Calculated properties

LiBeCr(PO4)2 (P3, no. 143) was studied in r²SCAN+U, where its K0 equals 142 GPa.
Co2PdSn4 (R-3m, no. 166) was studied in PBEsol, where its K0 equals 121 GPa.
LaLuV2O6 (Pmn21) was studied in r²SCAN+U, where its K0 equals 192 GPa.
Na4CdP2 (Cc) was studied in r2SCAN, where its K0 equals 36 GPa.
LiGa3SnP4 (P63mc, no. 186) was studied in r²SCAN+rVV10, where its K0 equals 63 GPa.
Ru4OsGa5Al5 (I4, no. 79) was studied in r2SCAN, where its K0 equals 188 GPa.
Within r2SCAN, Mg4NiGe (P4/nbm, no. 125) is found to have a K0 of 61 GPa.
Bi2SbAs (Fd-3m, no. 227) was studied in r²SCAN+rVV10, where its K0 equals 65 GPa.